First-principles data

SrLaScO4 (I4mm, No. 107)
functional: MACE-MPA-0 (machine-learned potential)
ΔEf: -3.4 eV/atom